| compound | case | functional | remark | result |
|---|---|---|---|---|
| methylated silica glass (SiCOH) with three Si atoms per methyl group (simulation cell Si30C10O55H30) | reaction Si-O + HF → Si-F + H-O of one molecule with one Si-O bond, 3 typical bonds, averaged | PBE0-D3(BJ) on r²SCAN+rVV10 geometries | barely checked against measurements; the glass is a bond-switching model; probably about 0.2 eV too low, to judge by coupled cluster on molecules; at some sites a higher saddle may lie on the way | transition-state energy (relative to the free gas and the empty glass) 1.12 eV; activation barrier (from the molecule's lowest state beside the bond) 1.49 eV |
| nitrided SiO2 on Si0.75Ge0.25(110) strained to Si | mean line of the regular Si atoms inside the Si0.75Ge0.25 in a stack | HSE06 ΔSCF | one small model of the interface | core-level Si 2p binding energy (from the valence band maximum of Si0.75Ge0.25, calibrated to one measured line) 99.38 eV |
| amorphous In-Ga-Zn oxide (In:Ga:Zn = 5:1:3) | In atom (neighbours O at 2.05, 2.12 and 2.16 Å; H at 1.71 and 2.39 Å; nearest metal Zn at 2.99 Å; 1.71 Å from the defect) at an O vacancy holding two H (charge 0; as two H on metals; the missing O was bonded to 3 In and 1 Ga; nearest metals Ga at 1.9 Å, In at 2.3 Å, In at 2.3 Å, In at 2.4 Å and In at 3.5 Å) | r²SCAN ΔSCF | not checked against measurements; a learned potential made the glass | core-level In 3d binding-energy shift (relative to its element's mean in the defect-free film) 0.26 eV |
| a-SiO2 with a surface OH coverage of 4.1 per nm² | reaction O-[C3H9Si]* + ZnEt2 → O-ZnEt* + [C3H9Si]Et (ZnEt2 = diethylzinc) at a full inhibitor layer of (dimethylamino)trimethylsilane (bound by SiMe3(NMe2) + H* → SiC3H9* + C2H7N; 2.8 per nm²), less one molecule per cell,, slab cell with a surface area of 1.45 nm² | rev-vdW-DF2//r²SCAN+rVV10 | not checked against measurements; one patch of a glass that a learned potential made; the slab has a lower form | transition-state energy (relative to the separated reactants) 1.75 eV; activation barrier (from the adsorbed state) 2.37 eV; reaction energy (from the separated reactants to the adsorbed products) -0.29 eV; reaction energy (from the separated reactants to the separated products) 0.21 eV |